compound, symmetry, theory, result
CaOs4Si2, "Cmmm, #65", r²SCAN, ħω_p 2.27 eV; root mean square (RMS) electron velocity on the Fermi surface 4.34 ×10⁵ m/s; λ × ρ0 43.1 ×10⁻¹⁶ Ω m²; lowest Drude plasma frequency 1.04 eV; maximum Drude plasma frequency 3.06 eV; ρλ product along the best axis 26.0 ×10⁻¹⁶ Ω m²
Chevrel phase InMo6Se8, -, r²SCAN, In 5s PDOS at EF (states/eV/In atom) 0.21; In 5p PDOS at EF (states/eV/In atom) 0.17; Mo 4d PDOS at EF (states/eV/Mo atom) 0.92; Se 4p PDOS at EF (states/eV/Se atom) 0.39
CaZrPt2, "P4/mmm, #123", r²SCAN, occupation n_4d per Zr atom 3.0; DOS-weighted average of E − EF over occupied Zr 4d states -3.42 eV; occupation n_5d per Pt atom 9.1; DOS-weighted average of E − EF over occupied Pt 5d states -3.55 eV
Mo3Al8, "C2/m, #12", r²SCAN, elastic tensor component C11 318 GPa; elastic tensor component C12 88.3 GPa; elastic tensor component C13 58.4 GPa; elastic tensor component C22 271 GPa; elastic tensor component C23 111 GPa; elastic tensor component C33 280 GPa
RbKTeF6, "P3, #143", HSE06, calculated minimum direct energy gap 6.37 eV; calculated Eg^SOC 6.03 eV; calculated minimum direct band gap with spin-orbit coupling 6.17 eV
Ti3Ni5, "P4/mmm, #123", r²SCAN, Ti 3d PDOS at EF (states/eV/Ti atom) 0.58; Ni 3d PDOS at EF (states/eV/Ni atom) 0.34
Ca2Au3Zn, "Pmm2, #25", r²SCAN, real part of the dielectric constant at a wavelength of 633 nm -8.3; ε2 at 633 nm 11
KFe3Cl8, "C2/m, #12", r2SCAN+U+rVV10, average Bader volume per K atom 22.1 Å^3; average Bader volume per Fe atom 11.7 Å^3; average Bader volume per Cl atom 30.5 Å^3